When Gd6Al2SiS14 in P3 is calculated with DFT-r2SCAN, the net magnetization is 0.00 Bohr magnetons per atom.
When Ac3MnRe2N8 in P-3m1, No. 164 is calculated with DFT-r2SCAN, the net magnetization is 0.29 Bohr magnetons per atom.
We ran DFT-r2SCAN on Fe4Ni7Ir in P-1 and found that its net magnetization is 1.45 Bohr magnetons per atom.
We ran DFT-r2SCAN on Y3Sc in P6_3/mmc, No. 194 and found that its net magnetization is 0.69 Bohr magnetons per atom.